With r2SCAN+rVV10, we obtain for the (121) face of Cs₃InSbAs (Ima2, no. 46) a surface energy σ of 0.28 J/m². Calculations on AlSbSiB₃N₃Te (P3, no. 143) with r2SCAN+rVV10 yield a theoretical density of 3.33 g/cm3, an energy relative to competing phases of 85 meV per atom and a crystal binding energy relative to isolated atoms of 5.58 eV atom⁻¹. Calculations on Na₁₁AgAl₄F₂₄ (sodium silver aluminum fluoride) (R3, no. 146) with r²SCAN yield a maximum longitudinal piezoelectric stress coefficient of 2.30 C/m², a highest longitudinal piezoelectric g constant of 307.6 mV m/N and a maximum thickness-mode coupling k_t² for longitudinal bulk acoustic waves of 44.9 %. With r²SCAN, we obtain for ordered CuGa₀.₆Al₀.₄Se₁.₈S₀.₂ (C2, no. 5) a total magnetic moment per atom of 0.00 μ_B/atom. Calculations on TlAgBi₂SnSe₃S₂ (R3m, no. 160) (carriers: holes, per-atom: 0.05) with r²SCAN yield a superconducting critical temperature T_c at a hole concentration of 0.05 per atom in r2SCAN of 23.7 K, a T_c (anisotropic, r2SCAN, 0.05 holes/atom) of 23.1 K, an EPC constant λ at a p-type doping level of 0.05 holes/atom (r2SCAN) of 2.91 and a logarithmic average phonon frequency ω_log at 0.05 holes per atom in r2SCAN of 8.2 meV. With r2SCAN+rVV10, we obtain for intermetallic Pb₄Bi₃ (I4̄3d, no. 220) a modulus of rigidity of 11 GPa and a Young's modulus E of 30 GPa. Calculations on intermetallic FeZnGa₂ (P4₂/mnm, no. 136) with r²SCAN yield a total magnetic moment per atom of 0.00 μ_B/atom. With HSE06, we obtain for MgS₂ (magnesium sulfide) (Pnnm, no. 58) a computed bandgap of 3.06 eV. With r²SCAN, we obtain for Hf₂TaN₃ (hafnium tantalum nitride) (P6₃/mmc, no. 194) a ratio of the two largest principal plasma energies (smaller/larger) of 1, a solar absorption efficiency of a flat surface of 35 %, a daylight transmittance at a film thickness of 10 nm of 20 %, a plasmonic quality factor −ε_1/ε_2 at 633 nm of 0.41, a spectral reflectance at 633 nm of 65 % and a difference in %R between polarizations (λ = 633 nm) of 7 points. Calculations on ordered Hg₀.₇₅Cd₁.₂₅AsBr (Pmm2, no. 25) with r2SCAN+rVV10 yield an average volume per atom of 30.1 Å³/atom. With SCAN, we obtain for RhVO4 (P2/c) an average volume per atom of 9.8 Å³/atom. Calculations on Ni9MnTi6O24 (R3) with r2SCANh yield an average volume per atom of 9.8 Å³/atom. Calculations on Lu₃Mn₅O₁₄ (lutetium manganese oxide) (R3̄m, no. 166) with r2SCAN+U yield an average volume per atom of 10.5 Å³/atom. With PBEsol, we obtain for Fe₃Co₃Al₄Si₂ (iron cobalt aluminum silicide) (Imm2, no. 44) a K_0 of 219 GPa. Calculations on intermetallic Ba₆IrAu (R3, no. 146) with r2SCAN with the coupling to phonons yield an electronic specific heat coefficient γ calculated with r2SCAN of 9.61 mJ/(mol K²). With HSE06, we obtain for CaRh₂O₄ (calcium rhodium oxide) (Fd3̄m, no. 227) a computed minimum vertical gap between the valence and conduction bands of 3.32 eV. With the Bethe-Salpeter equation for an X-ray absorption spectrum (on r2SCAN's bands), we obtain for ordered Cs₁.₅K₀.₅NaYOF₅ (C2/c, no. 15) (element: O) a X-ray absorption cross section at the first maximum of the oxygen K edge from the Bethe–Salpeter equation of 5.78 Mb. With r²SCAN, we obtain for NaHg3 (P63/mmc) an E_form of -0.22 eV atom⁻¹. With r²SCAN, we obtain for La2YGa2Al3O12 (I41/acd) an E_form of -3.21 eV atom⁻¹. With Boltzmann equation in r2SCAN+U, we obtain for Cu₃WO₆ (copper tungsten oxide) (Pa3̄, no. 205) (temperature: 300) (remark: without scattering by spins) an average κ_lat (r2SCAN+U, 300 K) of 1.48 W/m·K, a lowest directional κ_L at room temperature (r2SCAN+U, phonon BTE) of 1.48 W/m·K and a ratio of maximum to minimum directional lattice thermal conductivity at room temperature from the Boltzmann transport equation with r2SCAN+U of 1.00. Calculations on AlCrV₂O₈ (aluminum chromium vanadium oxide) (P1̄, no. 2) with r2SCAN+U (remark: without LO-TO splitting) yield a highest optical phonon frequency at Γ of 959 cm-1. With r²SCAN, we obtain for the (100) face of Ca₂CuZnAl₂Sb₂O₁₂ (P4₂/n, no. 86) a surface energy σ of 1.56 J/m². Calculations on CuBS2 (I-42d) with r²SCAN yield an a-axis lattice thermal conductivity at room temperature (r2SCAN, phonon BTE) of 10.99 W/m·K, a b-axis lattice thermal conductivity at room temperature from the Boltzmann transport equation with r2SCAN of 10.99 W/m·K, a c-axis lattice thermal conductivity at room temperature from the Boltzmann transport equation with r2SCAN of 12.80 W/m·K, a mean free path above which phonons carry half of the heat at room temperature (Boltzmann transport, r²SCAN) of 220.7 nm, a mean κ_lat at room temperature with no phonon–isotope scattering (r2SCAN phonon BTE) of 11.76 W/m·K and a four-phonon contribution to the total scattering rate of heat-carrying phonons at room temperature (BTE, r2SCAN) of 8.1 %. With HSE06, we obtain for BeBPS (Pmm2, no. 25) an average volume per atom of 13.0 Å³/atom.